Calculations on GaV2O5 (P-1) with r²SCAN+U yield an elastic constant (C24) of 16.2 GPa, an elastic constant (C25) of -2.7 GPa, an elastic constant (C26) of 0.8 GPa, an elastic constant (C34) of -9.5 GPa, an elastic constant (C35) of -0.4 GPa and an elastic constant (C36) of -0.4 GPa.